Simulation summary

According to r²SCAN, YHf₂Co₂ [I4/mmm, no. 139] has an Y 4d contribution to N(EF) in states per eV per Y atom of 0.55, a Hf 5d contribution to N(EF) in states per eV per Hf atom of 0.53 and a Co 3d contribution to N(EF) in states per eV per Co atom of 0.37.
At the r²SCAN level, MnPdPt₂ [P4/mmm, no. 123] shows a modulus of rigidity of 80.2 GPa, an E-modulus of 212 GPa, a Poisson ratio of 0.32, a ρ of 15.4 g/cm³, a hydrostatic bulk modulus of 201 GPa and a universal anisotropy index A^U of 0.72.